Calculated properties

SrNi2(PO4)2 in #2; r2SCAN+U; compression modulus 90 GPa
AgZnGaSe3(010) surface in #8; HSE06, as a correction to r2SCAN+rVV10; ionization energy (HSE06) 5.62 eV; electron affinity χ of the lowest-energy surface calculated with HSE06 4.42 eV
ordered Bi2Se1.5S1.5 in #26; HSE06; calculated VBM–CBM gap 1.7 eV
SrCd23Be6Se30 in P1; HSEsol; mean atomic volume 25 A^3/atom
C54 titanium disilicide in #70; r2SCAN; surface energy weighted by Wulff facet area fractions 1.754 J/m2; Wulff area fraction of the main facet family 57 %; flatness of the crystal's equilibrium form 1.16; elongation of the equilibrium crystal shape 1.08; ECS sphericity 0.94; formation energy ΔE_f for a 5 nm crystallite -0.330 eV atom⁻¹
2H-MoS2 in P63/mmc, He on Mo's site; the study of a defect in HSE06 (with r2SCAN+rVV10's lattice and size correction); HSE06 acceptor ionisation energy of the defect, measured from the top of the valence band 0.19 eV; ionisation energy of the defect's deepest level with respect to the nearer band edge (HSE06) 0.60 eV
Nb3Si in #82; r2SCAN; enthalpy of formation -0.4 eV atom⁻¹
ordered Ta0.5Nb2.5C2 in #12; r2SCAN+rVV10; shear modulus 142 GPa; Young's modulus of elasticity 360 GPa
orthorhombic lanthanum indate in #62; G0W0 from r2SCAN (with r2SCAN's spin-orbit coupling added); smallest direct bandgap in single-shot GW (G₀W₀) with spin–orbit effects 4.69 eV; calculated difference between the direct and fundamental band gaps (G0W0+SOC) 0.00 eV
Y3ZrO in #221; r2SCAN+rVV10; enthalpy of formation -1.2 eV atom⁻¹
Fe2CoAl4(110) surface in #139; r2SCAN; specific surface energy 1.8 J/m2
PdAsSe in #198; revTPSS; enthalpy of formation -0.3 eV atom⁻¹